Computed values

1. Zr4PtC2 (space group Cmcm): r2SCAN states at the Fermi level 0.43 per eV per atom
2. BaSrGeS4 (space group P21/m): r2SCAN+rVV10 shifted to the HSE06 gap refractive index at long wavelengths 2.19, electronic permittivity 4.79, refractive index at 589 nm 2.27, birefringence at long wavelengths 0.049, birefringence at 589 nm 0.050, Abbe number 20
3. ZrAgAu$_6$ (space group C2/m, #12): r2SCAN permittivity at 633 nm (ε1) 1.9, permittivity at 633 nm (ε2) 18
4. C$_4$H$_8$N$_2$OS (space group P2$_1$/c, #14): HSE06 theoretical least direct gap 4.14 eV, theoretical band gap with spin-orbit coupling 4.09 eV
5. PrTi$_2$Al$_{20}$ (space group Fd-3m, #227): r2SCAN states at the Fermi level 0.31 per eV per atom
6. Sc3RhPd2Sn3 (space group P-62m): r2SCAN interband ε2 (3 eV) 19, interband ε2 (5 eV) 8.9
7. Ca2PdGa3 (space group P63/mmc): r2SCAN unscreened plasma energy of free electrons 4.28 eV, least unscreened plasma energy over polarisations 4.08 eV, lowest plasmon 13.35 eV, plasmonic quality −ε1/ε2 at 633 nm 0.60, sunlight absorbed by an opaque piece 38 %, daylight through a 10 nm film 30 %
8. CuMg$_2$F$_6$ (space group Cmce, #64): r2SCAN+U theoretical band gap 3.65 eV
9. SrTi(AsO$_4$)$_2$ (space group C2/m, #12): HSE06 theoretical least direct gap 4.16 eV, theoretical band gap with spin-orbit coupling 4.16 eV
10. Ti$_3$W(PO$_4$)$_6$ (space group R3, #146): r2SCAN cohesive energy with spin-orbit coupling 5.88 eV/atom
11. CaAg$_3$F$_6$ (space group Cmmm, #65): r2SCAN gap slope with pressure -10.9 meV/GPa, theoretical gap slope with log volume 0.71 eV, theoretical least direct gap slope with log volume 0.63 eV, log moment slope with log volume 0.68, hydrostatic bulk modulus 65.1 GPa
12. ZnNiSiO4 (space group Cmcm): r2SCAN+U net moment 0.00 μB/atom